formula & symmetry & case & theory & result \\
\hline
tetragonal Ba$_{2}$Ti$_{5}$O$_{9}$ (100) & P4/mmm, #123 & - & DFT-r2SCAN & surface energy 1.08 J/m2 \\
tetragonal ZrMnPt$_{6}$ & P4/mmm, #123 & - & DFT-r2SCAN & formation energy -0.83 eV/atom \\
orthorhombic BiInTe & Pnma, #62 & - & r2SCAN+rVV10 & density 7.23 g/cm³; energy above competing phases -13 meV/atom; cohesive energy 2.87 eV/atom \\
orthorhombic Cd$_{2}$SnSe$_{4}$ & Imma, #74 & - & r2SCAN+rVV10 & net magnetic moment 0.00 μB/atom \\
layered lithium niobite & - & - & DFT-HSE06 & calculated least direct gap 2.41 eV \\
orthorhombic Ti$_{5}$Fe$_{3}$ (031) & Immm, #71 & - & DFT-r2SCAN & work function 3.63 eV \\
Ho3CuGeS7 & P63 & (10-10) surface & DFT-r2SCAN & surface energy 0.68 J/m2 \\
triclinic Ag$_{2}$AsSe$_{3}$ & P-1, #2 & - & DFT-r2SCAN & net magnetic moment 0.00 μB/atom \\